Computed values

| formula | case | theory | remark | result |
|---|---|---|---|---|
| regular Ge-Ge bond with added F near the interface of nitrided GeO₂ on Ge(001) | d_int = 1.1 Å (in Ge, from interface #2) | DFT (r2SCAN) | one site in one model; one charge is only metastable; the same calculation in HSE06 missed its lab check | ε(+1/0) − E_VBM, Ge 0.52 eV |
| O_i close to the Ge(001)–Al₂O₃ boundary | 0.5 Å into the Ge from interface 2, the lower (001) face of Ge against Al2O3, bonded to 3 Ge at charge 0, bonded to 1 Al + 2 Ge at charge -2 | TASK | one site in one model; a metastable level in HSE06; includes a wider rearrangement of the stack; the defect moves or rebonds away from this site; not converged with the cell's size; its depth differs with its charge; the same calculation in HSE06 missed its lab check | ε(-1/-2) − E_VBM, Ge 0.73 eV |